Simulation summary

AuCoVY [Amm2, no. 38], P = 2.5 GPa
functional: PBE
mean atomic volume: 19 Å³/atom

Co$_{3}$FeMnSi$_{3}$ [P$\bar{3}$1m, no. 162]
functional: PBE
heat of formation: -0.4 eV/atom

AlB$_{3}$N$_{4}$ [P3m1, no. 156], +1% isotropic strain within the (11$\bar{2}$0) plane
functional: PBE
mean atomic volume: 7 Å³/atom

AuNiSi$_{4}$ [P4/mmm, no. 123], P = 3 GPa
functional: PET-OMat-S (machine-learned potential)
mean atomic volume: 16 Å³/atom